Task: estimate the r2SCAN meta-GGA result for AlBiGaInSb$_2$ (P3m1).
Answer: formation enthalpy -0.17 eV/atom

Q: What does r2SCAN meta-GGA give for beta-OPPrZn?
A: The formation enthalpy is -2.00 eV/atom.

Q: What does r2SCAN meta-GGA give for SrSn2Bi2 (R-3m)?
A: The formation enthalpy is -0.37 eV/atom.

Task: estimate the HSE06 hybrid DFT result for ordered Zr$_{0.25}$Ti$_{0.75}$O$_2$ (C222).
Answer: formation enthalpy -3.28 eV/atom

Task: estimate the r2SCAN meta-GGA result for ordered Mg$_{0.125}$Zn$_{0.875}$O (P3m1).
Answer: formation enthalpy -1.79 eV/atom

Task: estimate the r2SCAN+U result for BrF$_5$MoTl$_3$ (Cm).
Answer: formation enthalpy -2.08 eV/atom

Q: What does r2SCAN meta-GGA give for BaCdFP (P4/nmm)?
A: The formation enthalpy is -2.05 eV/atom.

Task: estimate the r2SCAN meta-GGA result for AgScSe$_2$ (P$\bar{3}$m1).
Answer: formation enthalpy -1.28 eV/atom